First-principles data

crystal  symmetry  case  functional  remark  result
clean (100) surface of silicon with buckled dimers in a p(2×2) arrangement  -  one impact of a neutral 25 eV H atom, at normal incidence, aiming point 0.1 Å from the highest Si atom, line of incidence 0.10 Å from surface Si and 1.82 Å from Si at a depth of 1.4 Å, substrate at 0 K, when the force on the projectile peaks  r2SCAN molecular dynamics  the pseudopotentials make the closest collision's repulsion too low; one trajectory, not a mean  force on the projectile 119.6 eV/Å; distance from the projectile to the nearest Si atom 0.65 Å; depth of the projectile (below the host's highest atom, negative above it) -0.63 Å; kinetic energy of the projectile 0.74 eV
zinc-blende ZnSe  F-43m  Mg on Zn's site, neutral  DFT-PBEsol  -  distance from Mg to Se (the 4 nearest Se) 2.53 Å; stretching force constant between Mg and Se (the 4 nearest Se) 4.4 eV/Å²
RuP3  P-1  -  rev-vdW-DF2  not checked against measurements  formation energy (from solid Ru and black phosphorus) -0.54 eV/atom
gaseous phosphoryl chloride (POCl3)  -  P atom (bonded to O and 3 Cl), single molecule in vacuum  r2SCAN+rVV10  -  bond length P-O 1.45 Å; bond length P-Cl 2.00 Å
near-interface O vacancy in Al2O3/4H-SiC(0001)  -  3.1 Å deep in a-Al2O3 on C-face 4H-SiC (000-1), interface 2, 3 Al neighbours  TASK  one site in one model; a lower structure may be missing; the same calculation in HSE06 missed its lab check  transition level above valence band of 4H-SiC (+2/+1) 0.75 eV
free-standing HfO2 slab (parent phase: monoclinic P21/c, orientation: (110), cation layers: 8)  -  HF uptake: 1 per 38 Å² per face  one-shot HSE06 on r2SCAN+rVV10 orbitals and geometries  not checked against measurements; sensitive to the arrangement of H; the k-mesh can miss a band edge  ionisation energy (mean of both faces) 8.46 eV; electron affinity (mean of both faces) 2.59 eV; calculated band gap (counting any surface states) 5.87 eV
near-interfacial C DB (three back bonds to Si) with added F in a stack of SiO2 on {0001}-oriented 4H-SiC  -  distance from interface 2 0.9 Å, within 4H-SiC, (000-1) C-face in contact with SiO2  DFT (r2SCAN)  one site in one model; the site was built around H, so may be tight; a lower structure may be missing; not checked against measurements  passivation reaction energy (negative if exothermic) exchanging atoms with F2 molecules (Fermi level at mid-gap of 4H-SiC) -3.04 eV; passivation reaction energy (negative if exothermic) from HF, releasing 1/2 H2 (Fermi level at mid-gap of 4H-SiC) -0.23 eV
gaseous GaFCl2  -  -  ωB97M-V//r2SCAN+rVV10  only r2SCAN+rVV10 has a lab check's verdict  dimerisation energy (per dimer, negative if bound) -1.68 eV
gas-phase ion-pair formation e⁻ + BH2(NHMe) → BH2⁻ + NHMe⁺ (rearranged) + e⁻  -  -  CCSD(T)//ωB97X-D3(BJ)  not checked against measurements; a ground state's spin is unsure  thermochemical threshold energy at 0 K 11.55 eV
AlH2(N(CH3)2) adsorbed on Al-terminated γ-TiAl(110)  -  -  rev-vdW-DF2  -  zero-point energy change on adsorption 0.04 eV; net Bader charge on the adsorbate -0.99 e; work function change on adsorption (one adsorbate per 1.37 nm²) -0.13 eV; highest harmonic wavenumber of the adsorbate 2991 cm-1
m-HfO2 (space group P21/c) with substitutional La at 12.5% and Ge at 6.25% of cation sites plus charge-compensating vacancies at 3.12% of O sites  -  fully relaxed, single Hf26La4Ge2O62 SQS  DFT (r2SCAN)  the monoclinic phase is strongly distorted  mean static permittivity (at fixed strain) 20.0; lowest principal static permittivity (at fixed strain) 16.5; middle principal static permittivity (at fixed strain) 20.9; highest principal static permittivity (at fixed strain) 22.6
α-Al2O3(1-102) after hydroxylation, with 4.1 OH/nm² in terminal and 4.1 OH/nm² in bridging positions  -  surface O atom (bonded to H and Al, and to Hf of the adsorbate; 0.1 Å above the adsorbate-free surface's top heavy atom; one of 2 alike) beside the adsorbed product of the step O-H* + HfCl4 → O-HfCl3* + HCl, 0.82 nm⁻² coverage  r2SCAN ΔSCF on r2SCAN+rVV10 geometries  its lab check passed, but had no case like this; the product may have lower forms  core-level O 1s binding energy (from the vacuum level of the adsorbate-free surface, calibrated to one measured line) 537.18 eV; core-level O 1s binding-energy shift (relative to the substrate's own line) 1.35 eV; initial-state part of the O 1s shift (relative to the substrate's own line) 0.93 eV; final-state (screening) part of the O 1s shift (relative to the substrate's own line) 0.42 eV
the gas-phase ion-pair formation e⁻ + Si(nPr)Cl3 → Si(nPr)Cl2⁺ + Cl⁻ + e⁻  -  -  r2SCAN-D4//ωB97X-D3(BJ)  not checked against measurements  thermochemical threshold energy at 0 K 8.20 eV
clean Si(001)-2×1, strained by +1.5% in its plane  -  reaction Ge (adatom) + Si (top layer) → Ge (top layer) + Si (adatom) (an adatom's exchange into the top layer), 2.44 nm² cell  transition-state theory on RPBE//r2SCAN+rVV10  not checked against measurements; a bare dimer is flat rather than buckled in some state; a spin crossing wasn't calculated; its electronic state is in doubt; on this stretched face a flat dimer may be lower  log10 of the rate constant of crossing the barrier in s⁻¹ (from an intermediate, 400 °C) 4.2; log10 of the rate constant of crossing the barrier in s⁻¹ (from an intermediate, 600 °C) 6.3; log10 of the rate constant of crossing the barrier in s⁻¹ (from an intermediate, 800 °C) 7.5; log10 of the rate constant of crossing the barrier in s⁻¹ (from an intermediate, 1000 °C) 8.4
3C-SiC  F-43m  interstitial Au  hybrid DFT (HSE06)  a lower state may be missing; this method missed its lab check  highest stable charge 1 e; lowest stable charge 0.00 e
hydroxyl-terminated hexagonal La2O3(0001) with a surface OH density of 10.0 nm⁻²  -  reaction O-H* + AlMe2Cl → O-AlMeCl* + CH4 (first ligand exchange), 1.20 nm² supercell  r2SCAN+rVV10  -  length of the new Al-O bond in the product 1.75 Å
free-standing ZrO2 slab (parent phase: monoclinic P21/c, orientation: (011), cation layers: 8)  -  -1.5% equibiaxial strain, adsorbate-free  HSE06 on r2SCAN+rVV10 geometries  not checked against measurements  surface energy (mean of both faces, relative to the equally strained crystal) 1.50 J/m2; energy relative to the bulk monoclinic (P21/c) phase without strain 450.3 meV per cation; energy of the equally strained crystal that it was cut from relative to the bulk monoclinic (P21/c) phase without strain 19.0 meV per cation; magnitude of the difference between its faces' vacuum levels 0.00 eV
C/Mo3Si(110) adlayer system with atomic C on the Si termination  -  supercell area of 1.35 nm²  rev-vdW-DF2  the surface itself rearranges  work function (8.9 per nm²) 4.73 eV; mean Bader charge per adsorbate (8.9 per nm²) -1.79 e; work function (9.6 per nm²) 4.70 eV; mean Bader charge per adsorbate (9.6 per nm²) -1.74 e; work function (10.3 per nm²) 4.69 eV; mean Bader charge per adsorbate (10.3 per nm²) -1.77 e
initially bare a-InGaZnO4 with 0.9 HF adsorbed per nm²  -  1.16 nm² supercell  r2SCAN+rVV10  one patch of a glass that a learned potential made  mean Bader charge before the modification (surface In bonded to 1 F of the added atoms) 1.92 e; mean Bader charge after the modification (surface In bonded to 1 F of the added atoms) 2.00 e; mean length of the intact back bonds to O before the modification (surface In bonded to 1 F of the added atoms) 2.092 Å; mean length of the intact back bonds to O after the modification (surface In bonded to 1 F of the added atoms) 2.139 Å
orthorhombic Si2CN4  Aea2  P substituting for Si (PSi)  hybrid DFT (HSE06)  this method missed its lab check  highest stable charge 1 e; lowest stable charge -1 e
α-cristobalite SiO2(101) with 4.9 Q3 silanols per nm²  -  etch step (*CH2)2(*O)SiF + HCl(g) → (*CH2)(*O)SiClF + *CH3 (HCl breaking the Si-C back bond; CH2 in place of two of the site's O neighbours), 1.63 nm² supercell  HSE06-D3(BJ)//r2SCAN+rVV10  r2SCAN+rVV10 missed its lab check on barriers  activation barrier (from the adsorbed state) 2.03 eV; transition-state energy (relative to the separated reactants) 1.53 eV; reverse barrier 1.52 eV
CH2NC(a) → CH2(a) + CN(a), IrAl(110), Al/Ir termination  -  -  harmonic transition-state theory on r2SCAN+rVV10//rev-vdW-DF2  the same calculation in rev-vdW-DF2 missed its lab check on barriers  log10 of the forward rate constant in s⁻¹ (200 °C) 9.0; log10 of the forward rate constant in s⁻¹ (300 °C) 9.8; log10 of the forward rate constant in s⁻¹ (400 °C) 10.3; log10 of the backward rate constant in s⁻¹ (300 °C, per site at unit coverages) 9.2
the (21-34) twin boundary in hcp Ru  -  -  DFT (r2SCAN)  -  radius of the largest interstitial hole, to the nearest nucleus 2.12 Å
bare W(110)  -  reaction MoCl5 → MoCl4* + Cl* at a full inhibitor layer of tris(dimethylamino)(methyl)silane (bound by SiMe(NMe2)3 → SiC5H15N2* + C2H6N*; 1.3 per nm²), less one molecule per cell,, 1.48 nm² cell  r2SCAN+rVV10  -  reacting Mo-Cl distance at the transition state 2.81 Å; reacting Mo-W distance at the transition state 2.71 Å; reacting Cl-W distance at the transition state 2.49 Å